Simulation summary

Task: estimate the PBEsol result for Ti2NbSn [P4/mmm].
Answer: volume 17.6 Å3/atom